Simulation summary

With EAM (force field), we obtain for Mo2 W1 (#69) (under uniaxial strain of -2% in the [001] direction) a volume per atom of 15.6 A^3/atom. Calculations on Mo1 Nb1 Se8 W2 (#25) (-0.75% (010) biaxial strain) with GFN1-xTB (tight binding) yield a volume per atom of 18.4 A^3/atom.